Simulation summary

Within HSE06+D3, AsClTe (P3m1) is found to have a calculated minimum direct band gap of 1.818 eV. Within r2SCAN meta-GGA, AuIn2Pd (Fm-3m) is found to have an electronic density of states near the Fermi level (within about 0.2 eV) of 0.234 states/eV per atom and a ⟨v_F⟩ of 11.88 10⁵ m/s. Within PET-OMAD-S (machine-learned potential), CuGeTiZn (Pmmm) is found to have a lowest optical phonon frequency at Γ (imaginary shown as negative) of 119.7 cm⁻¹. Within MACE-MPA-0 (machine-learned potential), Hf5Au (P4/mmm) is found to have a lowest optical phonon frequency at Γ (imaginary shown as negative) of 52.31 cm⁻¹. CdS7SeZn7 (P3m1) was studied in rMS-RPBEl, where its calculated minimum direct band gap equals 1.172 eV. CCsFO3Sr (P-6m2) was studied in r2SCAN+D4, where its E_form equals -2.63 eV/atom. V2SSeTe2 (P3m1) was studied in BEEF-vdW, where its E_form equals -0.54 eV/atom. delta-tungsten monocarbide was studied in DFT (PBEsol), where its electronic density of states near the Fermi level (within about 0.2 eV) equals 0.146 states/eV per atom. Sc2SiGeS6 (R3) (on the lattice of Sc2SiGeSe6) was studied in rVV10 (remark: without LO-TO splitting), where its ω_max(Γ) equals 451 cm⁻¹. Within r2SCAN+SOC, Al2NP (R3m) is found to have an atomic volume of 15.1 Å³ per atom. Within DFT (PBEsol), N3WY (R3c) is found to have a static ε_r of 74.7. Ag2CdGeS2Se2 (Fmm2) was studied in AM05, where its E_form equals -0.28 eV/atom.